Computed values

monoclinic Ni3CuSn3(0 1 0) slab (Cm), 8.1 Å film by MACE-MPA-0 (machine-learned potential) -> γ_surf 0.92 J m-2